Simulation summary

Q: What does DFT-PBEsol give for the (010) surface of Al$_2$InB$_2$As$_5$ [No. 8] (7.5 Å thin film)?
A: The specific surface energy is 0.7 J m⁻².

Q: What does DFT-HSE06 give for the (110) surface of IrV$_2$Ti [No. 40] (9.8 Å thin film) (remark: doubtful: it includes the strain energy of another functional's geometry)?
A: The specific surface energy is 3.1 J m⁻².

Task: estimate the PBEsol+D3(BJ) result for the (100) surface of GaBiO4 [Cmmm] (9.9 Å film) (remark: doubtful: it includes the strain energy of another functional's geometry).
Answer: specific surface energy 1.8 J m⁻²

Task: estimate the PET-MAD-S 1.6 (machine-learned potential) result for the (11$\bar{2}$0) surface of ScKSe$_2$ [No. 166] (9.9 Å thin film).
Answer: specific surface energy 0.6 J m⁻²

Task: estimate the DFT-r2SCAN result for the (100) surface of PtIr$_8$ [No. 139] (12.2 Å thin film).
Answer: specific surface energy 3.2 J m⁻²

Q: What does DFT-r2SCAN give for the (0001) surface of FeCr$_3$ [No. 166] (4.0 Å thin film) (remark: doubtful)?
A: The specific surface energy is 2.3 J m⁻².

Task: estimate the DFT-PBEsol result for the (100) surface of CuGdOSe [No. 129] (3.9 Å thin film).
Answer: specific surface energy 0.7 J m⁻²

Task: estimate the MACE-MPA-0 (machine-learned potential) result for the (100) surface of La2TaN3O [Immm] (7.9 Å film).
Answer: specific surface energy 1.0 J m⁻²

Task: estimate the PET-OMat-S (machine-learned potential) result for the (100) surface of MgHg4STe4 [Imm2] (9.1 Å film).
Answer: specific surface energy 0.1 J m⁻²

Task: estimate the r2SCAN+SOC result for the (001) surface of Bi$_4$Y$_5$S [No. 87] (12.3 Å thin film) (remark: doubtful: it includes the strain energy of another functional's geometry).
Answer: specific surface energy 0.5 J m⁻²

Task: estimate the DFT (LDA) result for the (100) surface of YNiO$_3$ (yttrium nickelate) [No. 62] (5.5 Å thin film) (remark: doubtful: it includes the strain energy of another functional's geometry).
Answer: specific surface energy 1.6 J m⁻²

Task: estimate the DFT (LDA) result for the (11-20) surface of Hf4InC2Sb [P-6m2] (6.7 Å film) (remark: doubtful: it includes the strain energy of another functional's geometry).
Answer: specific surface energy 2.3 J m⁻²

Task: estimate the DFT-HSE06 result for the (001) surface of Ti$_2$ScKO$_6$ [No. 15] (8.8 Å thin film).
Answer: specific surface energy 0.8 J m⁻²

Task: estimate the optPBE-vdW result for the (100) surface of AlSb (aluminum antimonide) [No. 136] (15.0 Å thin film) (remark: doubtful: it includes the strain energy of another functional's geometry).
Answer: specific surface energy 0.5 J m⁻²

Task: estimate the DFT-r2SCAN result for the (11$\bar{2}$0) surface of BiSn$_3$LiTe$_5$ [No. 160] (8.8 Å thin film).
Answer: specific surface energy 0.2 J m⁻²

Q: What does DFT-HSE06 give for the (101) surface of ZnRh$_5$ [No. 123] (10.5 Å thin film) (remark: doubtful: it includes the strain energy of another functional's geometry)?
A: The specific surface energy is 2.3 J m⁻².

Q: What does DFT-HSE06 give for the (100) surface of calcium metagermanate perovskite [No. 62] (8.0 Å thin film)?
A: The specific surface energy is 1.2 J m⁻².

Task: estimate the DFT-PBEsol result for the (10$\bar{1}$0) surface of Rh$_3$Mn$_2$Sb [No. 164] (11.3 Å thin film).
Answer: specific surface energy 1.8 J m⁻²

Task: estimate the DFT-r2SCAN result for the (100) surface of Rh$_2$YAs$_2$ [No. 129] (6.2 Å thin film).
Answer: specific surface energy 1.1 J m⁻²

Q: What does DFT-HSE06 give for the (100) surface of InAl2As2Sb [I-4m2] (8.5 Å film)?
A: The specific surface energy is 0.6 J m⁻².

Task: estimate the DFT-HSE06 result for the (001) surface of AuRa$_2$O$_3$ [No. 71] (13.4 Å thin film) (remark: doubtful: it includes the strain energy of another functional's geometry).
Answer: specific surface energy 0.5 J m⁻²

Q: What does MACE-MPA-0 (machine-learned potential) give for the (110) surface of MgSr$_4$Ba$_5$ [No. 123] (9.2 Å thin film)?
A: The specific surface energy is 0.3 J m⁻².

Task: estimate the PET-OMAD-S (machine-learned potential) result for the (100) surface of Al$_4$InPSb$_4$ [No. 82] (4.8 Å thin film).
Answer: specific surface energy 0.9 J m⁻²

Task: estimate the DFT (LDA) result for the (11$\bar{2}$0) surface of Ge$_2$SeTe [No. 160] (8.2 Å thin film) (remark: doubtful: it includes the strain energy of another functional's geometry).
Answer: specific surface energy 0.4 J m⁻²